Simulation summary

r2SCAN-D4/SMD//B3LYP-D4 with 12 explicit outer waters predicts that [Ca(C6H4O2)(H2O)6] = [Ca(C6H4O2)(OH)(H2O)4]⁻ + H2O + H⁺ in water (ligand, in any protonation state: catecholate) (remark: the same calculation in ωB97M-V/SMD missed its lab check; the method's mean absolute error on like measurements is 2.6 log units) has an acidity constant pK_a at 25 °C of 9.9.
r2SCAN predicts that an O atom (bonded to 1 In, 1 Ga and 1 Zn; 2.35 Å from the defect) at interstitial H (charge -1; as a hydroxyl; nearest metals Zn at 2.4 Å, In at 2.7 Å, In at 2.8 Å, In at 2.8 Å and Ga at 3.4 Å) in amorphous phase of In-Ga-Zn-O with 4:2:3 cation stoichiometry (remark: such values missed their lab check; a learned potential made the glass; it may ionize in a larger cell; metals trap two of the electrons, and in HSE06 such forms are almost never as stable as charge +1; includes a lasting rearrangement of the glass) has a ¹⁷O quadrupole coupling constant (C_Q) of 4.43 MHz and an asymmetry parameter of the nuclear quadrupole interaction of 0.69.
ωB97X-D3(BJ) predicts that the gas-phase abstraction Ti(CH3)Cl3 + OH → Ti(CH2)Cl3 + H2O has a ΔS_rxn at 298 K and 1 bar of 31.9 J/(mol K) and a ΔZPE of reaction of -0.7 kJ/mol.
optB88-vdW//rev-vdW-DF2 predicts that adsorbed SiCl4 on the Si-terminated tetragonal-phase WSi2(112) slab with a preadsorbed CH3 coverage of 4.8 nm⁻² (supercell area of 1.24 nm²) (remark: the same calculation in rev-vdW-DF2 missed its lab check on clean surfaces) has an adsorption energy E_ads (negative = bound) of -0.36 eV and a change in adsorbate binding energy from the clean surface (positive = weakened, negative = strengthened) of 0.16 eV.
rev-vdW-DF2 predicts that IrCl adsorbed on Al/Ir-terminated IrAl(110) precovered with 4.9 I per nm² (1.02 nm² cell) has a d_min(Ir–Al), adsorbate Ir to surface Al of 2.36 angstrom, a shortest bond from adsorbate Ir to surface Ir of 2.79 angstrom, a d_min(Cl–Ir), adsorbate Cl to surface Ir of 2.49 angstrom and a d(Ir–Cl) in the adsorbate of 2.31 angstrom.
harmonic transition-state theory on RPBE//rev-vdW-DF2 gives the reaction AlH(Cp)* → AlH* + (Cp)* on Al/Co-terminated CoAl(110) (remark: an adsorbate's ring lies on the surface, and has nearly left its metal) a decadic logarithm of the forward rate coefficient in s⁻¹ at 200 °C of 6.6, a decadic logarithm of the forward rate coefficient in s⁻¹ at 300 °C of 7.8 and a decadic logarithm of the forward rate coefficient in s⁻¹ at 400 °C of 8.6.
harmonic transition-state theory on r2SCAN+rVV10//rev-vdW-DF2 gives the reaction Co(tmeda)Cl2* → Co(tmeda)Cl* + Cl* on Si-terminated CoSi2(111) precovered with 6.1 Co per nm² (1.49 nm² cell, tmeda: tetramethylethylenediamine) (remark: the same calculation in rev-vdW-DF2 missed its lab check on clean surfaces' barriers; the saddle has no imaginary mode on a rigid slab; may be too fast, as any rise to the separated fragments isn't counted) a log10 of the reaction probability per gas-surface collision at 300 °C of 0.0.
rev-vdW-DF2 gives an ordered monolayer of the carboxylic acid C5H10O2 (R-COOH → RCOO* + H*, R = butyl, H* on a surface anion) on bare GaN(10-10) (3.04 molecules per nm², 1 per cell) a N_gauche in the tails of 0 per cell, an average number of bonds to the surface of 2 per molecule and a mean d(O_mol–Ga_surf) of 1.98 angstrom.
r2SCAN predicts that an O atom (bonded to 2 In and 1 Ga; 3.35 Å from the defect) at an O vacancy holding one H (charge +1; as H on metal; the missing O was bonded to 1 In and 2 Ga; nearest metals Ga at 1.7 Å, Ga at 2.1 Å, In at 2.5 Å, Ga at 3.0 Å and Zn at 3.6 Å) in amorphous phase of In-Ga-Zn-O with 3:2:1 cation stoichiometry (remark: such values missed their lab check; a learned potential made the glass) has a ¹⁷O quadrupole coupling constant (C_Q) of 5.73 MHz and an asymmetry parameter of the nuclear quadrupole interaction of 0.19.
r2SCAN predicts that the 16 O atoms (those within 4 Å of the defect) at an O vacancy with one H 2.2 Å away (charge -1; as H on metal; the missing O was bonded to 2 Ga and 1 Zn; the metals nearest to the vacant site are Ga at 1.6 Å, Zn at 1.7 Å, Ga at 2.7 Å, Zn at 3.1 Å and Zn at 3.2 Å) in amorphous phase of In-Ga-Zn-O with 1:1:2 cation stoichiometry (remark: not checked against measurements; a learned potential made the glass; metals trap two of the electrons, and in HSE06 such forms are almost never as stable as charge +1; includes a lasting rearrangement of the glass; without the cell's charged background, about 0.2 eV higher per unit of positive charge) has a mean O 1s ΔBE (initial state, same atoms, defective minus defect-free) of -0.13 eV.
rev-vdW-DF2 gives cyclo[CH(SiI)CHCHCHCH]* → Cp(ads) + SiI* on the Si-terminated (110) surface of Mo5Si3 (remark: this method missed its lab check; a bond is so stretched that an adsorbate may be little more than its pieces; the barrier may be far too high, as the path may not begin at the reactant's lowest pose) an E_TS − E_IS, with the adsorbed reactant as initial state of 0.81 eV.
HSE06-D3(BJ)//r2SCAN+rVV10 with a ωB97M-V cluster correction gives the reaction Al-O-H* + Sn(NMe2)4 → Al-O-Sn(NMe2)3* + HNMe2 (next cycle's ligand exchange; following O-H* + AlMe3 → O-AlMe2* + CH4 and then O-AlMe2* + H2O → O-AlMe(OH)* + CH4 and then O-AlMe(OH)* + H2O → O-Al(OH)2* + CH4; the grafted Al is bonded to one O and one OH of the surface) on α-cristobalite SiO2(101) at a hydroxyl coverage of 4.9 nm⁻² (one OH per silanol Si) (cell area 1.63 nm²) (remark: not checked against measurements; includes a rearrangement of the surface; the starting surface has a lower form) an energy change on reactant adsorption (adsorbed minus separated) of -1.66 eV.
PBEsol on rescaled r2SCAN geometries gives the O–vacancy complex in rhenium [P6_3/mmc] (vacancies in thermal equilibrium, O2 partial pressure of 1 bar, neglecting compound formation) (remark: not checked against measurements) a log₁₀ solubility of O (O/host atomic ratio) at 100 °C of -22.2, a log₁₀ solubility of O (O/host atomic ratio) at 400 °C of -14.3 and a log₁₀ solubility of O (O/host atomic ratio) at 800 °C of -10.6.
DD-r2SCAN gives N on O's site in HfZrO4 [Pc] (on the O site with 1 Hf + 2 Zr neighbours at a mean 2.11 Å, net spin 0 μB at charge +3 and 1 μB at charge +2, in a metastable form at charge +2) (remark: it has rearranged away from the named sites; a lower electronic state was found; such values missed their lab check) an energy released on relaxing charge state +3 from the equilibrium geometry of charge state +2 to its own of 2.39 eV and an energy released on relaxing charge state +2 from the equilibrium geometry of charge state +3 to its own of 3.77 eV.
PBEsol gives S on Al's site near Al on Ru's site in RuAl [Pm-3m] (remark: not checked against measurements; may not be converged with the cell's size) a formation energy relative to that of S on Ru's site of -0.44 eV.
B3LYP-D4/C-PCM gives the aqueous cleavage of the Si-N bond of Si(SiH3)2(NH2)-NHSiH3 (a cluster model of silicon-rich nitride) by HF with H3O⁺ (3 further explicit waters, etchant at 1 mol/L, its parts already together, associative path) (remark: this method missed its lab check; probably overstates the barrier, as another protonated group would leave first; rough, as its top isn't a saddle; ωB97M-V's Si-N barriers are far below those from measured etch rates) a ΔG(lower → upper point) at T = 25 °C using the barrier-determining pair from ωB97M-V of 18.7 kJ/mol.